| crystal | space group | theory | volume [Å³ per atom] |
|---|---|---|---|
| BiInS2 | P63/mmc, No. 194 | optB86b-vdW | 26.1 |